[r2SCAN] Mg7 O24 Si8 [C2/m, monoclinic]: magnetization M = 0.00 μB/atom
[HSE06] Ba2CdGe2O7 [P-421m]: magnetization M = 0.00 μB/atom
[r2SCAN] Cs1 S2 Tb1 [P63/mmc, hexagonal] (remark: 4f moments left out): magnetization M = 0.00 μB/atom
[r2SCAN] Al1 Ba1 Nd1 O4 [I4mm, tetragonal] (remark: 4f moments left out): magnetization M = 0.00 μB/atom
[r2SCAN+rVV10] Cu1 Ir1 S4 Sn1 [Imma, orthorhombic]: magnetization M = 0.00 μB/atom
[r2SCAN] Sc3 Se1 Te3 [I4132, cubic]: magnetization M = 0.00 μB/atom
[vdW-DF-cx] Al3 Cu1 Hf2 [R-3m, rhombohedral]: magnetization M = 0.00 μB/atom
[HSE06] Ba1 O3 Sr2 [P-3m1, trigonal]: magnetization M = 0.00 μB/atom
[r2SCAN+U] Ni3Fe2(SeO3)6·2H2O [P-1, triclinic]: magnetization M = 0.00 μB/atom
[r2SCAN] Ni4Cu3Si [I4/mmm]: magnetization M = 0.00 μB/atom
[r2SCAN] In1 Ir2 Zr2 [P4/mbm, tetragonal]: magnetization M = 0.00 μB/atom
[r2SCAN] Gd2 Mg1 O4 [Pnma, orthorhombic]: magnetization M = 0.00 μB/atom
[r2SCAN] Ga3 Mg1 Sc5 [P63/mcm, hexagonal] (remark: the magnetic order is undecided): magnetization M = 0.16 μB/atom
[HSE06] MnSnF6 [R-3] (remark: the magnetic order is undecided): magnetization M = 0.00 μB/atom
[r2SCAN] Li1 Mg1 Mo1 O6 Y1 [P21, monoclinic]: magnetization M = 0.00 μB/atom
[r2SCAN] SrCeO3 [R3c]: magnetization M = 0.00 μB/atom